Ag1 Au4 Cu3 in Pmma was studied in r²SCAN, where its mean Bader atomic volume of copper equals 11.5 Å³, its mean Bader atomic volume of silver equals 14.6 Å³ and its mean Bader atomic volume of gold equals 18.4 Å³.
Within r²SCAN, Ga1 Si1 Sr1 in P6̄m2 is found to have a mean atomic volume of 23.9 A^3/atom.
potassium manganese fluoride in I4/mcm was studied in r²SCAN+U, where its mean Bader atomic volume of potassium equals 18.7 Å³, its mean Bader atomic volume of manganese equals 9.7 Å³ and its mean Bader atomic volume of fluorine equals 15.0 Å³.
Tb3O2(SeO3)2Cl in Pnma was studied in r²SCAN, where its C11 equals 134 GPa, its C12 equals 69.3 GPa, its C13 equals 34.5 GPa, its C22 equals 136 GPa, its C23 equals 76.7 GPa and its C33 equals 101 GPa.
Within r²SCAN+rVV10, Ba1 Ce1 P2 in R3̄m is found to have a shortest Ce–P distance of 2.88 angstrom and a shortest Ba–P distance of 3.27 angstrom.
Within r²SCAN, In1 Mg4 Rh5 in P4/mmm is found to have a lightness in the CIE L*a*b* color space of 78, a redness (a*) of 2, a CIELAB yellow-blue coordinate b* of 3 and a C*ab of 3.
Ga2 Rh1 V1 in P4/mmm was studied in r²SCAN, where its absorptive part of the interband relative permittivity at 3 eV equals 14 and its absorptive part of the interband relative permittivity at 5 eV equals 8.9.
Within r²SCAN shifted to the HSE06 gap, γ-sodium molybdate is found to have an absorption threshold for vertical transitions at α = 1 μm⁻¹ of 5.93 eV, a calculated absorption onset energy minus bandgap of 0.27 eV, an absorption threshold for vertical transitions at α = 10 μm⁻¹ of 6.09 eV, a 589 nm absorption coefficient due to k-conserving transitions of 0.00 per μm and an ideal PCE at 0.5 μm absorber thickness (direct transitions only) of 0.0 %.
In1 Pt3 Si4 Y2 in P4̄m2 was studied in r²SCAN, where its electronic DOS at the Fermi energy equals 0.26 per eV per atom.
Ag2 Br2 Cl2 Zn1 in Pmn2₁ was studied in r²SCAN + SOC, where its spin-splitting energy ΔE (VB) equals 6 meV, its valence-band spin-splitting constant equals 0.08 eV Å and its spin-splitting energy ΔE (CB) equals 0.00 meV.
RbAuH2F8 in C2/m was studied in HSE, where its calculated smallest valence-to-conduction band separation at the same k-point equals 4.34 eV, its calculated SOC-corrected band gap equals 4.35 eV and its calculated SOC-corrected minimum direct gap equals 4.36 eV.
Within r²SCAN + SOC, Ni2 Sn2 Ti1 Zr1 in Pm is found to have a spin-splitting energy ΔE (VB) of 0.00 meV, a spin-splitting energy ΔE (CB) of 0.00 meV and a linear spin-splitting coefficient of the conduction band of 0.17 eV Å.